Compound, Space group, Theory, Remark, Magnetic moment per atom [μB/atom]
Fe2VCSn, P4/mmm, DFT-r2SCAN, not the ground state, 0.94
SrBiFeZrO6, R3, LDA+U, not the ground state, 0.50